- vacuum-separated Hf0.5Zr0.5O2 (010) slab containing 6 cation planes and constructed from the non-centrosymmetric orthorhombic structure (space group Pca2_1), polarization parallel to c, Hf–Zr alternating plane stacking, 2 by 1 cell, uncovered surfaces, 1 Sr for Hf with 1 O vacancy per 53 Å² of cell area, dopants mid-slab: LDA on r2SCAN+rVV10 geometries (remark: not checked against measurements; includes a lasting rearrangement of the host; includes a rearrangement of a face) solution energy with chemical potentials set by B1 SrO and m-HfO2 -0.136 eV per Sr, absolute value of the change in the vacuum potential jump on dopant incorporation 1.16 eV
- substrate-free film of 7 cation planes cut parallel to (100) from a halite-type MgO crystal (Fm-3m), dopants in the second cation layer: 1 Sr for Mg in a bare 3×3 cell of 79 Å²: one-shot HSE06 on r2SCAN+rVV10 orbitals and geometries (remark: not checked against measurements) solution energy (taking up rock-salt SrO and giving off rock-salt MgO) 2.754 eV per Sr
- free-standing 6-cation-layer (0001) slab of hexagonal P-3m1 La2O3, indexed on a 3.9 × 3.9 × 6.1 Å cell, 2×2 cell, bare, 2 Sr for La and 1 O vacancy per 53 Å² cell, dopants in the middle layers: LDA on r2SCAN+rVV10 geometries (remark: not checked against measurements) solution energy (taking up rock-salt SrO and giving off hexagonal La2O3) 0.666 eV per Sr, absolute value of the change in the vacuum potential jump on dopant incorporation 0.19 eV
- a free-standing (010) film of 6 cation layers cut from polar orthorhombic (Pca21) ZrO2, polar axis c, 2×1 cell, bare, doped with 1 Sr for Zr and 1 O vacancy per 54 Å² cell, dopants in the middle layers: LDA on r2SCAN+rVV10 geometries (remark: not checked against measurements; includes a rearrangement of a face) solution energy with chemical potentials set by B1 SrO and m-ZrO2 -0.360 eV per Sr, absolute value of the change in the vacuum potential jump on dopant incorporation 1.08 eV